First-principles data

## gaseous V(vinyl)4⁻, triplet, anion of: tetravinylvanadium
ωB97X-D3(BJ) results
Hirshfeld charge on the V atom: 0.35 e
Hirshfeld charge on each vinyl ligand: -0.34 e
Hirshfeld spin population on the V atom: 1.83
Hirshfeld spin population on each vinyl ligand: 0.04